Simulation summary

wurtzite AlN in P63mc, S on N's site next to S on N's site, charge -1, spin 1/2, about Cs symmetry, nucleus: Al with 3 N at 1.89 to 1.90 Å and 1 S at 2.25 Å, with the most spin / DD-PBE0 on HSE06 geometries / quadrupole coupling constant C$_Q$(²⁷Al) 2.30 MHz / N↑ − N↓ in the atom's Voronoi cell 0.298 electrons